DFT results

r²SCAN gives one added water molecule (whole or as two hydroxyls) in amorphous In-Zn oxide (In:Zn = 1:5) (at a site beside a void where it rests at charge 0 as two hydroxyls, with O bonded to Zn at 1.94 Å, Zn at 1.98 Å, Zn at 2.30 Å, and O bonded to Zn at 1.97 Å, Zn at 2.16 Å, Zn at 2.22 Å, Fermi level at the conduction band minimum, against water vapour) (remark: a learned potential made the glass; not checked against measurements, and a related check on crystals missed; without dispersion; one site in one model) a formation energy (charge 0) of -0.94 eV.
r²SCAN predicts that one He atom captured by the Ta monovacancy in TaN (tantalum mononitride) (space group #187) (helium with 6 N and 8 Ta in its coordination shell) has a vibrational energy ħω of He in the fixed host (lowest of three modes) of 59 meV, a vibrational energy ħω of He in the fixed host (middle of three modes) of 59 meV and a vibrational energy ħω of He in the fixed host (highest of three modes) of 74 meV.
GGA-PBEsol gives Sr-substituted anatase TiO2 with 1 Sr on the Ti sublattice and 1 vacancy on the O sublattice per 8 f.u. (lowest-energy config. found, stress = 0, SG P1, ideal anatase axes, a ≤ b, single domain, const. strain, T = 0 K) (remark: the same calculation in r2SCAN+rVV10 missed its lab check; the anatase cell is probably only metastable; the anatase cell is partly reconstructed) a lowest principal static permittivity of 16.9, a middle principal static permittivity of 21.7 and a highest principal static permittivity of 31.4.
GGA-PBEsol gives a (701) slab of Rh (rhodium metal) (space group #225) (unreconstructed (100) vicinal) (remark: not checked against measurements) a surface energy of 2.97 J/m2.
B3LYP-D4/C-PCM gives the aqueous cleavage of the Si-C bond of Si(OH)3-CH2SiH3 (a cluster model of SiC or SiCO) by HF (1 further explicit water, etchant at 1 mol/L, dissociative path) (remark: this method missed its lab check) a Gibbs energy rise at 25 °C (between the two points that set ωB97M-V's barrier) of 166.4 kJ/mol.
ωB97X-D3(BJ) predicts that gaseous Al(tBu)3⁻ (doublet, anion of: tris(tert-butyl)aluminium) has a zero-point energy of 9.884 eV.
HSE06 + one-dimensional multiphonon theory predicts that Pt on the Ga site in CuAu-I ordered InGaAs2 (space group #115) (total spin moment of 1 μB in the 0 charge state and 0 μB in the -1 charge state) (remark: other routes probably dominate; such values missed their lab check badly, and real capture can be far faster) has a direct multiphonon capture cross-section at 300 K (electron capture at charge 0) of 5.2e-21 cm², a direct multiphonon capture cross-section at 150 K (electron capture at charge 0) of 1e-20 cm², a direct multiphonon capture cross-section at 450 K (electron capture at charge 0) of 3.5e-21 cm², a direct multiphonon capture coefficient at 300 K (electron capture at charge 0) of 3.1e-13 cm³/s and an activation energy of the capture cross-section near 300 K (electron capture at charge 0) of -0.02 eV.
HSE06+rVV10 on r²SCAN+rVV10 geometries gives single Zr atom on freestanding pristine graphene (remark: the same calculation in r2SCAN+rVV10 missed its lab check) a binding energy (at its deepest site, against the free atom, positive if bound) of 2.01 eV and an energy relative to the free atom (at the transition state for passing through) of 5.56 eV.
scalar-relativistic r²SCAN predicts that the Ni + Mo system (two neutral atoms in free space) (most stable electronic state found, plus sign indicates excess positive charge on the Mo side) has a dipole moment (2 Å apart) of 1.30 D and a dipole moment (2.2 Å apart) of 1.38 D.
transition-state theory on r²SCAN+rVV10 predicts that the reaction [C2H3O2]* + Hf(MeCp)2Me2 → Me* + [C2H3O2]Hf(MeCp)2Me (Hf(MeCp)2Me2 = dimethylbis(methylcyclopentadienyl)hafnium) at a full inhibitor layer of acetic acid (bound by AcOH + OH* → C2H3O2* + H2O; 3.4 per nm²) on amorphous SiO2 with 4.1 OH per nm² (1.45 nm² cell, gas at 10 Pa) (remark: not checked against measurements; one patch of a glass that a learned potential made; the separated products may be too high; the slab has a lower form; with estimated vibrations) has a Arrhenius activation energy of desorption of the gaseous product (250 °C) of 1.00 eV, a log10 of the prefactor of desorption of the gaseous product in s⁻¹ (250 °C) of 18.9 and a log10 of the rate constant of desorption of the gaseous product in s⁻¹ (250 °C) of 9.3.
r²SCAN gives a periodically ordered alloy containing 1 Sc_Al per 8 Al lattice sites in AlN (aluminum nitride) (space group #186) (wurtzite, charge-neutral Al7ScN8 supercell, space group P3m1, uniaxial tension along [0001], other stress components relaxed) a transverse strain (along [2-1-10], at 1% tensile strain) of -0.2 %, a transverse strain (along [2-1-10], at 2.5% tensile strain) of -0.5 %, a transverse strain (along [2-1-10], at 5% tensile strain) of -1.0 %, a transverse strain (along [2-1-10], at 7.5% tensile strain) of -1.4 %, a transverse strain (along [2-1-10], at 10% tensile strain) of -1.6 % and a transverse strain (along [2-1-10], at 12.5% tensile strain) of -1.8 %.
PBEsol + Landauer transport gives the Σ25 (534)[11-2] symmetric tilt grain boundary in CsCl-type RuAl (remark: the same calculation in r2SCAN missed its lab check on pure metals' clean boundaries; its magnetic state is unsure) a specific resistance of one spin channel alone (spin up) of 2.17 fΩ m² and a specific resistance of one spin channel alone (spin down) of 2.17 fΩ m².
HISS predicts that one N atom replacing one O atom in amorphous In-Ga-Zn oxide (In:Ga:Zn atomic ratio 10:1:1) (at an O site with original In–O bond lengths of 2.15, 2.15, 2.21 and 2.21 Å) (remark: a learned potential made the glass; not checked against measurements, and a related check on crystals missed; one site in one model) has a reaction energy of filling the O vacancy (negative if favourable) (from ½N2, charge 0 when empty and -1 when filled, Fermi level at the conduction band minimum) of -0.51 eV and a reaction energy of filling the O vacancy (negative if favourable) (from ½N2, charge +2 when empty and -1 when filled, Fermi level at the conduction band minimum) of -1.51 eV.
r²SCAN-D4//rev-vdW-DF2 gives solid In(C9H15N2)(Me)2 (C9H15N2 has SMILES CC(C)(C)NCc1ccc[n-]1) (molecular solid in P21/c, primitive cell of 4 formula units, assumed to pack like the corresponding aluminum compound) (remark: the same calculation in rev-vdW-DF2 missed its lab check on differences between like compounds; the real compound may be bridged, and far less volatile) a static sublimation energy (no vibrations) of 111.0 kJ/mol, a sublimation enthalpy at 298 K (estimated as the static energy minus 2RT) of 106.0 kJ/mol and a D4 dispersion part of the static sublimation energy of 58.2 kJ/mol.
PBE0-D3(BJ)//ωB97X-D3(BJ) gives the gas-phase dissociation Se(SiMe3) → Se + SiMe3 (remark: not checked against measurements) a bond dissociation energy at 0 K of 3.45 eV.
r²SCAN on HSE06 geometries gives Co on the Ga site in wurtzite gallium(III) nitride (charge 0, spin 2, about Cs symmetry, nucleus: Ga with 4 N at 1.94 to 1.95 Å, 3.18 Å from the atom with the most spin, mean of 2 alike, the lower in isotropic coupling's size of 2 such) a quadrupole coupling eQVzz/h of ⁶⁹Ga of 1.58 MHz and a net spin on the atom (in its Voronoi cell) of 0.006 electrons.
BEEF-vdW on rescaled rev-vdW-DF2 geometries predicts that substitutional Sn at a site 2.2 Å below the Ta(110) surface (remark: the same calculation in rev-vdW-DF2 missed its lab check on pure metals) has a substitution energy (Sn taken from solid α-Sn, Ta returned to solid Ta) of 0.46 eV and a segregation energy (from the like site 4.6 Å deep, negative if this site is favored) of 0.52 eV.
r²SCAN+rVV10//rev-vdW-DF2 predicts that the reaction Co(EtCp)* + O* → Co* + cyclo[C(CH2CH3)(O)CHCHCHCH]* on Co(0001) (remark: the same calculation in rev-vdW-DF2 missed its lab check; its magnetic state may differ from rev-vdW-DF2's; a lower path, on which other bonds change too, may exist) has an activation barrier from the separately adsorbed reactants of 2.08 eV.
r²SCAN predicts that an O atom (bonded to 2 In, 1 Ga and 1 Zn; 3.89 Å from the defect) at interstitial H (charge -1; as H on metal; nearest metals In at 1.8 Å, Zn at 2.0 Å, In at 2.8 Å, In at 2.9 Å and Ga at 2.9 Å) in amorphous In-Ga-Zn oxide (In:Ga:Zn = 2:1:1) (remark: not checked against measurements; a learned potential made the glass; usually not the lowest form at this charge; without the cell's charged background, about 0.2 eV higher per unit of positive charge; with the core hole its sign may differ) has an initial-state O 1s binding-energy shift (relative to its element's mean in the defect-free film) of 0.66 eV and an initial-state O 1s binding-energy shift (relative to the same atom without the defect) of 0.12 eV.
HSE06 on r²SCAN geometries gives Ge (Fd-3m) with P on 0.781% of the Ge sites (3.4×10²⁰ cm⁻³) (periodic array of neutral dopants, at the undoped r2SCAN lattice, no spin-orbit coupling, conduction band edge taken at L) (remark: not checked against measurements; the mass is rough, as the band is strongly mixed) a band velocity relative to the undoped band's (corrected for the array's band folding, at the Fermi surface) of 0.96.
B3LYP-D4/C-PCM with no outer waters predicts that [Ga(C3H6NO2)(H2O)4]²⁺(aq) (octahedral, singlet, ligand bound by 1 amine N and 1 carboxyl O; ligand, in any protonation state: L-alaninate) has a highest harmonic wavenumber of 3793 cm-1.
HSE gives Ga-site vacancy in a freestanding two-dimensional GaSe monolayer (remark: such sites, shapes and spins missed their lab check) a net spin moment (charge +1) of 0.0 μB, a net spin moment (charge 0) of 1 μB, a net spin moment (charge -1) of 0.0 μB and a net spin moment (charge -2) of 1 μB.
HISS + transition-state theory with a kT/h prefactor predicts that a regular O atom near the interface of amorphous Al2O3 on bixbyite In2O3(001) (1.2 Å into the amorphous Al2O3 from interface 1, total charge +1, reaction: O-H → H on another O, sought towards the channel's middle) (remark: one path at one site in one model; not checked against measurements) has a log10 of the zero-point-corrected forward rate per second (at 125 °C) of -3.3 and a log10 of the zero-point-corrected forward rate per second (at 400 °C) of 3.5.
HSE06 on r²SCAN+rVV10 geometries gives Hf0.5Zr0.5O2 (polar orthorhombic Pca2₁) doped with Y on 6.25% of the cation sublattice and charge-balanced by vacancies on 1.56% of O sites (lattice-matched to the polar phase's (111) plane under +1% biaxial strain, own minimum-energy orientation, cation disorder from a single Hf15Zr15Y2O63 SQS) (remark: not checked against measurements) an energy relative to the polar Pca21 film of 0.0 meV per formula unit.